[DFT-r2SCAN] ordered Zr0.5Ti2.5O4 [Cmmm]: theoretical density = 5.238 g/cm^3, mean nearest-neighbour distance = 2.072 angstrom, unit-cell edge length a = 5.922 angstrom, lattice parameter b = 8.312 angstrom, cell length c = 5.907 angstrom, mean Ti–neighbor distance (6 nearest neighbors) = 2.082 angstrom
[PET-OMAD-S+D3(BJ) (machine-learned potential)] ordered Hf0.75Ti0.25SSe [Cm]: cell volume per atom = 20.7 A^3/atom
[rev-vdW-DF2] ordered ZnW0.5Mo0.5N2 [P-6m2]: calculated Eg = 0.24 eV
[DFT-PBEsol] TaNO [I41md], (110) face, slab thickness = 9.7 Å: EA = 4.33 eV
[DFT-r2SCAN] SnGe2Si4 [R3m]: unit-cell edge length a = 4.007 angstrom, cell length c = 68.83 angstrom
[DFT-PBEsol] FeZn2 [Cmcm], (010) face, slab thickness = 13.9 Å: mean nearest-neighbour distance = 2.531 angstrom, film thickness t from the outermost nuclear positions = 12.73 angstrom, minimum interatomic distance = 2.501 angstrom
[DFT-r2SCAN] Ti2Rh5Si [Pbam], neutral Va_{Ti}, supercell size: 32 atoms, reference: pure elements: E_form = 3.90 eV
[PET-OMAD-S (machine-learned potential)] Ba2SnTe3 [C2/c], (001) face, slab thickness = 4.5 Å: surface energy per unit area = 0.40 J/m²
[DFT-r2SCAN] ZrTaCSn [P-3m1], O_{C} (next to 6 Zr), 1-in-8 replacement: unit-cell edge length a = 3.310 angstrom, cell length c = 14.10 angstrom, mean dopant–neighbour distance over the 6 closest atoms = 2.324 angstrom, ΔV_atom/V_atom = -0.659 %
[DFT-PBEsol] n = 2 Ruddlesden–Popper Sr3Ti2O7, As_{O} (site 2 of 3), 1-in-14 replacement: M_tot per cell = 1.002 μ_B, maximum spin magnetic moment on a single atom = 0.357 μ_B
[DFT-PBEsol] ZrNbMn2 [P4/mmm], (110) face, slab thickness = 6.5 Å: E_vac − EF = 4.29 eV
[DFT-r2SCAN] CdGaAsS [R3m], Br_{S}, 1-in-13 replacement: unit-cell edge length a = 4.071 angstrom, cell length c = 20.32 angstrom, mean dopant–neighbour distance over the 4 closest atoms = 2.807 angstrom, ΔV_atom/V_atom = 1.683 %
[DFT-r2SCAN] YAgCu [I4mm]: calculated Eg = 0.00 eV
[DFT (LDA)] Cs2IrF6 [Fm-3m], neutral F_{i}, supercell size: 36 atoms, reference: pure elements (remark: doubtful: it includes the strain energy of another functional's geometry): E_form = -0.58 eV
[DFT-PBEsol] SrCa4Au2 [P21/m], (100) face, slab thickness = 7.6 Å: mean density of states in a window of roughly ±0.2 eV centred on EF = 0.800 states/eV per atom
[DFT-r2SCAN] ScZrIrAg [F-43m], (110) surface, 9.3 Å film: surface energy per unit area = 1.36 J/m²
[DFT-HSE06] HfB [Cmcm], (001) face, slab thickness = 6.4 Å (remark: doubtful: it includes the strain energy of another functional's geometry): surface energy per unit area = 2.86 J/m²
[DFT-PBEsol] BaI2O6 [C2/c], S_{O} (site 3 of 3), 1-in-24 replacement: substitution energy = 2.67 eV
[vdW-DF3-opt1] MgHf2In3 [P4/mmm]: mean density of states in a window of roughly ±0.2 eV centred on EF = 0.485 states/eV per atom
[DFT-PBEsol] Hf6CuTe2, thin film exposing the (10-10) face, thickness ≈ 13 Å, indices referred to the ordered cell, Zr substituted for the outermost Hf (remark: doubtful: the cells may be in different spin or electronic states, so their differences needn't come from the stated change): E_vac − EF = 3.61 eV
[r²SCAN+rVV10] ordered MoS0.5Te1.5 [P3m1]: unit-cell edge length a = 3.447 angstrom, cell length c = 27.39 angstrom
[DFT-PBEsol] Ti3Mo13 [Amm2], neutral Va_{Mo} (site 1 of 7), supercell of 32 atoms, under titanium-rich conditions: E_form = 3.39 eV
[DFT-HSE06] TiV2Mn [Immm]: mean density of states in a window of roughly ±0.2 eV centred on EF = 0.687 states/eV per atom, average vF = 3.869 10⁵ m/s
[DFT-r2SCAN] ordered Al1.5In0.5O3 [Cm]: mean In–neighbor distance (4 nearest neighbors) = 2.119 angstrom, mean Al–neighbor distance (4 nearest neighbors) = 1.827 angstrom